Computed values

Formula	Space group	Case	Functional	Remark	Result
4H-silicon carbide	-	Li_Si center, 4H polytype, quasicubic silicon site, -3 charge state, defect density 1 × 10²⁰ cm⁻³, without phonon-electron scattering, orientational average	HSE06 (partly with r2SCAN force constants) + T-matrix and Boltzmann transport	the same calculation in r2SCAN missed its lab check on dopants that give free carriers	phonon thermal conductivity at 300 K with the defect's mass mismatch but unchanged force constants 391 W/(m K)
wurtzite InN	P63mc	O on N's site, charge +1, no free-carrier scattering, 1e20 defects/cm³, averaged over directions	HSE06 (partly with r2SCAN force constants) + T-matrix and Boltzmann transport	the same calculation in r2SCAN missed its lab check on dopants that give free carriers	phonon thermal conductivity at 300 K with the defect's mass mismatch but unchanged force constants 132 W/(m K)
wurtzite aluminum nitride	-	K_Al center, charge state -2, free-carrier scattering neglected, defect concentration 1 × 10²⁰ cm⁻³	r2SCAN + T-matrix and Boltzmann transport	this method missed its lab check on dopants that give free carriers; the defect's scattering is probably a little low	in-plane (⊥ c) lattice thermal conductivity at 300 K 123 W/(m K); lattice thermal conductivity along the c axis at 300 K 123 W/(m K)
β-silicon nitride	-	C_N center, neutral defect with 1 unpaired electron, 2c nitrogen position on the 3-fold axis, 1e20 defects per cm³, direction-averaged	HSE06 (partly with r2SCAN force constants) + T-matrix and Boltzmann transport	the same calculation in r2SCAN missed its lab check; leaves out scattering by the defect's spin or reorientation; this method makes the pure crystal's conductivity far too high	phonon thermal conductivity at 300 K with the defect's mass mismatch but unchanged force constants 203 W/(m K); LTC at 300 K with the defect modelled solely by changes in interatomic force constants 175 W/(m K)
ZnInGaO4	R3m	Zr on Ga's site, ordered model, charge +1, no free-carrier scattering, averaged over directions	PBEsol (partly with r2SCAN force constants) + T-matrix and Boltzmann transport	the same calculation in r2SCAN missed its lab check on dopants that give free carriers; the defect's scattering is probably a little low; the real, disordered material conducts heat much less well	300 K lattice thermal conductivity at a defect density of 1E17 cm-3 23.2 W/(m K); phonon heat conductivity for 1 × 10¹⁸ defects per cubic centimetre at 300 K 23.2 W/(m K); lattice thermal conductivity (LTC) with 1 × 10^19 defects/cm^3 at T = 300 K 23.1 W/(m K); lattice thermal conductivity at 300 K for a defect concentration of 1 × 10²⁰ cm⁻³ 22.0 W/(m K); lattice thermal conductivity at 300 K for a defect concentration of 1 × 10²¹ cm⁻³ 17.0 W/(m K)
MgO	Fm-3m	Co on Mg's site, charge +1, no free-carrier scattering, 1e20 defects/cm³	PBEsol (partly with r2SCAN force constants) + T-matrix and Boltzmann transport	the same calculation in r2SCAN missed its lab check on dopants that give free carriers; the defect's scattering is probably a little low	lattice thermal conductivity (T = 300 K, boundary mean free path Λ_b = 20 nm) 18.0 W/(m K); lattice thermal conductivity (T = 300 K, boundary mean free path Λ_b = 100 nm) 28.6 W/(m K); lattice thermal conductivity (T = 300 K, boundary mean free path Λ_b = 1000 nm) 38.2 W/(m K)
carbon	Fd-3m	K_C center, net charge: +1, unpaired electrons: 2, free-carrier scattering omitted	HSE06 (partly with r2SCAN force constants) + T-matrix and Boltzmann transport	the same calculation in r2SCAN missed its lab check on dopants that give free carriers; leaves out scattering by the defect's spin or reorientation; from a small supercell, whose images affect the defect strongly; rough, as it relaxed to another structure than r2SCAN's; that move may be an artifact of one k-point	300 K lattice thermal conductivity at a defect density of 1E17 cm-3 2590 W/(m K); phonon heat conductivity for 1 × 10¹⁸ defects per cubic centimetre at 300 K 2410 W/(m K); lattice thermal conductivity (LTC) with 1 × 10^19 defects/cm^3 at T = 300 K 1660 W/(m K); lattice thermal conductivity at 300 K for a defect concentration of 1 × 10²⁰ cm⁻³ 592 W/(m K)
diamond cubic silicon	Fd-3m	Mn_Si center, 1×10^20 uncharged defects per cm³, each with 3 unpaired electrons	HSE06 (partly with r2SCAN force constants) + T-matrix and Boltzmann transport	the same calculation in r2SCAN missed its lab check; leaves out scattering by the defect's spin or reorientation; rough, as its electronic state depends on the k-points	phonon thermal conductivity at 300 K with the defect's mass mismatch but unchanged force constants 133 W/(m K); LTC at 300 K with the defect modelled solely by changes in interatomic force constants 47.5 W/(m K)
zinc-blende GeSi	-	W_Ge center, ordered host lattice, charge-neutral defect, N↑ − N↓ = 2	HSE06 (partly with r2SCAN force constants) + T-matrix and Boltzmann transport	the same calculation in r2SCAN missed its lab check; leaves out scattering by the defect's spin or reorientation; from a small supercell, whose images affect the defect strongly; the real, disordered material conducts heat much less well	300 K lattice thermal conductivity at a defect density of 1E17 cm-3 131 W/(m K); phonon heat conductivity for 1 × 10¹⁸ defects per cubic centimetre at 300 K 122 W/(m K); lattice thermal conductivity (LTC) with 1 × 10^19 defects/cm^3 at T = 300 K 89.4 W/(m K); lattice thermal conductivity at 300 K for a defect concentration of 1 × 10²⁰ cm⁻³ 42.2 W/(m K); lattice thermal conductivity at 300 K for a defect concentration of 1 × 10²¹ cm⁻³ 14.6 W/(m K)
α-alumina	-	Cl_O center, charge state +1, free-carrier scattering neglected, defect concentration 1 × 10²⁰ cm⁻³	PBEsol (partly with r2SCAN force constants) + T-matrix and Boltzmann transport	the same calculation in r2SCAN missed its lab check on dopants that give free carriers; the defect's scattering is probably a little low	in-plane (⊥ c) lattice thermal conductivity at 300 K 31.2 W/(m K); lattice thermal conductivity along the c axis at 300 K 31.8 W/(m K)
zinc-blende BP	F-43m	S on P's site, charge +1, no free-carrier scattering, 1e20 defects/cm³	PBEsol (partly with r2SCAN force constants) + T-matrix and Boltzmann transport	the same calculation in r2SCAN missed its lab check on dopants that give free carriers	lattice thermal conductivity (T = 300 K, boundary mean free path Λ_b = 20 nm) 33.0 W/(m K); lattice thermal conductivity (T = 300 K, boundary mean free path Λ_b = 100 nm) 101 W/(m K); lattice thermal conductivity (T = 300 K, boundary mean free path Λ_b = 1000 nm) 268 W/(m K)
zinc-blende gallium arsenide	F-43m	Nb_Ga center, charge state 0, 2 unpaired spins	r2SCAN + T-matrix and Boltzmann transport	this method missed its lab check; leaves out scattering by the defect's spin or reorientation	300 K lattice thermal conductivity at a defect density of 1E17 cm-3 42.5 W/(m K); phonon heat conductivity for 1 × 10¹⁸ defects per cubic centimetre at 300 K 42.4 W/(m K); lattice thermal conductivity (LTC) with 1 × 10^19 defects/cm^3 at T = 300 K 40.7 W/(m K); lattice thermal conductivity at 300 K for a defect concentration of 1 × 10²⁰ cm⁻³ 31.4 W/(m K); lattice thermal conductivity at 300 K for a defect concentration of 1 × 10²¹ cm⁻³ 15.4 W/(m K)